| Compound | Space group | System | Functional | Remark | Result | measured |
|---|---|---|---|---|---|---|
| post-perovskite calcium iridate | - | neutral point defect Vac_Ca, supercell of 30 atoms | GGA-PBEsol | - | DOS within ~0.4 eV of E_F 0.549 states/eV per atom | - |
| PbSe (lead selenide) | Cmcm, no. 63 | - | HSE06@PBE | - | calculated width of the largest electronic gap close to E_F 1.163 eV; calculated HOMO-LUMO gap 1.163 eV | PbSe (NaCl type, Fm-3m): band gap = 0.26 eV (at L) |
| Tl2Ba(11-20) surface | P6_3/mmc, no. 194 | t_film = 10.5 Å | GGA-PBEsol | - | mean nearest-neighbor separation 3.269 Å; extent of the slab's atomic coordinates along the surface normal 8.354 Å; minimum distance between any two atoms 3.130 Å | - |
| PdNiGe2 | Pmn21 | neutral Ni interstitial, 32-atom cell | r2SCAN meta-GGA | - | DOS within ~0.4 eV of E_F 0.290 states/eV per atom | - |
| NiZr | - | slab cut parallel to the (010) plane, around 10 angstroms thick, outermost zirconium swapped out for hafnium | GGA-PBEsol | - | electron work function 3.91 eV | - |
| GaInS3(010) surface | Cm, no. 8 | t_film = 7.7 Å | r2SCAN meta-GGA | - | conduction band minimum below the vacuum level 4.30 eV | - |
| SnAgNi2 | Fm-3m, no. 225 | point defect Li_Ni, site fraction 1/16 | optB88-vdW | - | DOS within ~0.4 eV of E_F 0.565 states/eV per atom | - |
| CrNbN(100) surface | P4/nmm, no. 129 | t_film = 6.0 Å | RPBE | doubtful | calculated VBM–CBM gap 0.00 eV | - |